Simulation summary

cyclo[CH(O)CHCHCHCH]* + * → cyclo[CCHCH(O)CHCH]* + H* over Ru(101̄1)
functional: optB88-vdW//rev-vdW-DF2
remark: not checked against measurements
ΔE of reaction with adsorbates at infinite separation: 0.06 eV

clean Mo(110), reaction Mo(PhEt)2 → C16H19Mo* + H* (by C-H scission; Mo(PhEt)2 = bis(ethylbenzene)molybdenum) at a full inhibitor layer of aniline (bound by aniline → C6H6N* + ½ H2; 2.6 per nm²), 1.54 nm² periodic slab model
functional: optB88-vdW//r2SCAN+rVV10
remark: not checked against measurements; a spectator ligand has slipped on or left its metal; a structure isn't fully relaxed; other bonds change too; the inhibitors move aside, over an unknown barrier
final-state energy with products adsorbed, relative to reactants at infinite separation: -0.32 eV